First-principles data

formula  system  functional  remark  core-level C 1s binding-energy shift (relative to C bonded to N and 3 C in gaseous Mo(NtBu)2(NMe2)2) [eV]  initial-state part of the C 1s shift (relative to C bonded to N and 3 C in gaseous Mo(NtBu)2(NMe2)2) [eV]  final-state (screening) part of the C 1s shift (relative to C bonded to N and 3 C in gaseous Mo(NtBu)2(NMe2)2) [eV]
SiO<sub>2</sub>(101) (α-cristobalite, single SiOH: 4.9 nm⁻²)  C atom (in C8H19MoN2O; bonded to N and 3 C; one of 2 alike) of the adsorbed product of the step O-Mo(NtBu)2(NMe2)* + H2O → O-Mo(NtBu)2(OH)* + HNMe2 (earlier: Mo(NtBu)2(NMe2)2 binds at O-H and loses NMe2 as HNMe2), surface coverage 0.61 nm⁻²  r²SCAN ΔSCF on r²SCAN+rVV10 geometries  not checked against measurements; the product may have lower forms  0.42  0.84  -0.42